a free-standing HfO2 slab (parent phase: polar orthorhombic Pca21, orientation: (111), cation layers: 2) (polar axis c, with 1 × (F⁻ added on the positive face and O replaced by F on the negative face) per 45 Å² cell) was studied in HSE06 on r²SCAN+rVV10 geometries (remark: this method missed its lab check; the k-mesh can miss a band edge), where its ionisation energy (from the bulk band edge, polarization's positive face) equals 8.72 eV and its ionisation energy (from the bulk band edge, polarization's negative face) equals 8.04 eV.

Within r²SCAN+rVV10, a free-standing (101) film of 5 cation layers cut from tetragonal (P42/nmc) ZrO2 (indexed on a 3.6 × 3.6 × 5.2 Å cell, with 5 H2O taken up on each face per 45 Å² cell) (remark: the same calculation in HSE06 missed its lab check; some molecules are loosely bound and turn easily; sensitive to the arrangement of H; the k-mesh can miss a band edge) is found to have an ionisation energy (from the bulk band edge, face with the higher vacuum level) of 6.59 eV and an ionisation energy (from the bulk band edge, face with the lower vacuum level) of 5.38 eV.

a free-standing (10-10) film of 6 cation layers cut from wurtzite (P63mc) AlN (at -2% biaxial strain, bare) was studied in one-shot HSE06 on r²SCAN+rVV10 orbitals and geometries (remark: not checked against measurements; the k-mesh can miss a band edge), where its ionisation energy (mean of both faces) equals 6.56 eV, its electron affinity (mean of both faces) equals 2.55 eV and its calculated band gap (counting any surface states) equals 4.01 eV.

Within one-shot HSE06 on r²SCAN+rVV10 orbitals and geometries, a free-standing Hf0.5Zr0.5O2 slab (parent phase: polar orthorhombic Pca21, orientation: (011), cation layers: 8) (polar axis c, Hf and Zr in alternate planes, 1×2 cell, with 1 × (O²⁻ added on the positive face and O²⁻ taken off on the negative face) per 75 Å² cell) (remark: this method missed its lab check; the k-mesh can miss a band edge) is found to have an ionisation energy (from the bulk band edge, polarization's positive face) of 7.12 eV and an ionisation energy (from the bulk band edge, polarization's negative face) of 7.29 eV.

Within r²SCAN+rVV10, a free-standing GeO2(101) thin film (rutile, P42/mnm, 6 cation layers) (2×1 cell, with 2 H2O taken up on each face per 46 Å² cell) (remark: the same calculation in HSE06 missed its lab check; sensitive to the arrangement of H; the k-mesh can miss a band edge) is found to have an ionisation energy (from the bulk band edge, mean of both faces) of 7.28 eV.

Within r²SCAN+rVV10, a free-standing (0001) film of 8 cation layers cut from α (corundum, R-3c) Al2O3 (indexed on a 4.8 × 4.8 × 13.0 Å cell, with 1 H2O taken up on each face per 20 Å² cell) (remark: not checked against measurements; sensitive to the arrangement of H; the k-mesh can miss a band edge) is found to have an ionisation energy (mean of both faces) of 7.54 eV, an electron affinity (mean of both faces) of 1.69 eV and a calculated band gap (counting any surface states) of 5.85 eV.

a free-standing (111) film of 3 cation layers cut from cubic (fluorite, Fm-3m) CeO2 (bare) was studied in one-shot HSE06 on r²SCAN+rVV10 orbitals and geometries (remark: not checked against measurements; the k-mesh can miss a band edge), where its ionisation energy (mean of both faces) equals 7.14 eV.

Within r²SCAN+rVV10, a free-standing HfO2 slab (parent phase: polar orthorhombic Pca21, orientation: (001), cation layers: 6) (polar axis c, 1×2 cell, with 2 × (OH⁻ added on the positive face and H⁺ added on the negative face), doped with 2 In for Hf and 1 O vacancy per 52 Å² cell, dopants in the outermost cation layer at the polarization's positive face) (remark: not checked against measurements; includes a lasting rearrangement of the host; sensitive to the arrangement of H; the k-mesh can miss a band edge) is found to have an ionisation energy (polarization's positive face) of 7.45 eV, an ionisation energy (polarization's negative face) of 5.68 eV, an electron affinity (polarization's positive face) of 4.08 eV, an electron affinity (polarization's negative face) of 2.30 eV and a calculated band gap (counting any surface states) of 3.37 eV.

a free-standing SnO2(001) thin film (rutile, P42/mnm, 8 cation layers) (bare) was studied in one-shot HSE06 on r²SCAN+rVV10 orbitals and geometries (remark: this method missed its lab check; the k-mesh can miss a band edge), where its ionisation energy (from the bulk band edge, mean of both faces) equals 7.56 eV.

a free-standing ZrO2 slab (parent phase: polar orthorhombic Pca21, orientation: (001), cation layers: 6) (polar axis c, 1×2 cell, with 2 × (OH⁻ added on the positive face and H⁺ added on the negative face), doped with 1 Ti for Zr per 53 Å² cell, dopants in the middle layers) was studied in r²SCAN+rVV10 (remark: not checked against measurements; sensitive to the arrangement of H; the k-mesh can miss a band edge), where its ionisation energy (polarization's positive face) equals 6.78 eV, its ionisation energy (polarization's negative face) equals 5.82 eV, its electron affinity (polarization's positive face) equals 3.24 eV, its electron affinity (polarization's negative face) equals 2.29 eV and its calculated band gap (counting any surface states) equals 3.54 eV.

a free-standing (-111) film of 6 cation layers cut from monoclinic (P21/c) HfO2 (bare, doped with 1 Al for Hf and 1 interstitial H per 44 Å² cell, dopants in the middle layers) was studied in one-shot HSE06 on r²SCAN+rVV10 orbitals and geometries (remark: not checked against measurements; the k-mesh can miss a band edge), where its ionisation energy (face with the higher vacuum level) equals 7.59 eV, its ionisation energy (face with the lower vacuum level) equals 7.34 eV, its electron affinity (face with the higher vacuum level) equals 2.39 eV, its electron affinity (face with the lower vacuum level) equals 2.14 eV and its calculated band gap (counting any surface states) equals 5.20 eV.

Within r²SCAN+rVV10, a free-standing (100) film of 8 cation layers cut from body-centred tetragonal (P42/mnm) GaN (indexed on a 5.5 × 5.5 × 3.2 Å cell, bare) (remark: the same calculation in HSE06 missed its lab check; the k-mesh can miss a band edge) is found to have an ionisation energy (from the bulk band edge, mean of both faces) of 5.94 eV.

a free-standing (100) film of 6 cation layers cut from brookite (Pbca) TiO2 (indexed on a 9.2 × 5.4 × 5.1 Å cell, with 1 × (O replaced by 2 Cl) on each face per 28 Å² cell) was studied in one-shot HSE06 on r²SCAN+rVV10 orbitals and geometries (remark: not checked against measurements; the k-mesh can miss a band edge), where its ionisation energy (mean of both faces) equals 8.59 eV.